Calculated properties

## SnSiO4 (space group Cmmm, orthorhombic), point defect V_Sn⁰, supercell of 24 atoms
HSE06+D3(BJ) results
calculated widest gap near the Fermi level: 3.248 eV
calculated gap between filled and empty levels: 0.151 eV
net spin moment of the cell: 1.999 μB
largest spin moment on one atom: 0.409 μB

## B2 TiOs (space group Pm-3m, cubic), point defect Au_Os, 1 in every 16 substituted
DFT-r2SCAN results
remark: doubtful: it includes the strain energy of another functional's geometry
substitution energy: 1.86 eV

## AlSb (space group P3m1, trigonal), point defect Sn_Al, 1 in every 18 substituted
DFT (LDA) results
remark: doubtful
net spin moment of the cell: 0.000 μB
largest spin moment on one atom: 0.000 μB

## HfSiO4 (space group F-43m, cubic), point defect Al_Hf, 1 in every 4 substituted
DFT-PBEsol results
net spin moment of the cell: 1 μB
largest spin moment on one atom: 0.118 μB

## cotunnite (PbCl2) (space group Pnma, orthorhombic), point defect Sb_Pb, 12.5% Sb-doped
HSE06@PBE results
calculated widest gap near the Fermi level: 2.248 eV
calculated gap between filled and empty levels: 1.563 eV
net spin moment of the cell: 1 μB
largest spin moment on one atom: 0.318 μB
measured: undoped PbCl2 (orthorhombic, Pnma): band gap = 4.86 eV (5 K, from n=1 and n=2 excitons, assumed hydrogenic, exciton series)

## Ga3Al2As5 (space group Cm, monoclinic), point defect C_As (site 5 of 5), 1 in every 15 substituted
PET-MAD-S 1.6+D3(BJ) (machine-learned potential) results
substitution energy: 2.05 eV

## Pb2STe (space group R-3m, rhombohedral), point defect Cl_S, 1 in every 7 substituted
DFT-r2SCAN results
remark: doubtful: it includes the strain energy of another functional's geometry
substitution energy: -0.43 eV

## Pb3S2Se (space group P-3m1, trigonal), point defect V_Se⁰, supercell of 36 atoms
DFT-PBEsol results
mean outward shift of the defect site's first shell of neighbours: -0.109 Å
largest shift of a host atom: 0.110 Å